{"compound": "tantalum (110) surface, bare before adsorption, with 1.1 × 10¹⁴ O atoms/cm² adsorbed", "system": "0.92 nm² slab cell", "method": "rev-vdW-DF2//r2SCAN+rVV10", "remark": "r2SCAN+rVV10 missed its lab check on level shifts", "φ [eV]": 4.83, "change in surface work function compared with the surface before modification [eV]": -0.10}
{"compound": "InN(101̄0) clean surface", "system": "reaction NH3(g) → NH2* + H* (dissociative adsorption; NH2 goes to the In atom and H to the N atom) at two top atoms that face each other across a trough (bare In and bare N), in-plane supercell area 1.61 nm²", "method": "RPBE//r2SCAN+rVV10", "remark": "r2SCAN+rVV10 missed its lab check on barriers", "activation energy from the adsorbed state [eV]": 0.14, "TS energy vs. separated reactants [eV]": -0.75, "reverse reaction barrier [eV]": 0.36}
{"compound": "Ni solute at the (101̄3)[12̄10] symmetrical tilt grain boundary in hcp Ru", "system": "solute swapped for a Ru atom 1.3 Å from the plane of the boundary, one per 0.67 nm² of boundary area", "method": "r2SCAN meta-GGA", "remark": "this method missed its lab check", "solute segregation energy, referenced to a substitutional site in bulk Ru (negative values favour segregation) [eV]": -0.45}
{"compound": "amorphous Ga-Zn-O with Ga:Zn = 1:5", "system": "O atom (bonded to 1 Ga and 2 Zn; 3.64 Å from the defect) at interstitial H (charge -1; as H on metal; nearest metals Zn at 1.7 Å, Zn at 1.7 Å, Ga at 2.9 Å, Zn at 3.2 Å and Zn at 3.2 Å)", "method": "r2SCAN meta-GGA", "remark": "not checked against measurements; a learned potential made the glass; usually not the lowest form at this charge; without the cell's charged background, about 0.2 eV higher per unit of positive charge; with the core hole its sign may differ", "initial-state O 1s binding energy relative to the average for oxygen in the defect-free film [eV]": -0.66, "defect-induced initial-state shift in the O 1s binding energy of the same atom [eV]": 0.00}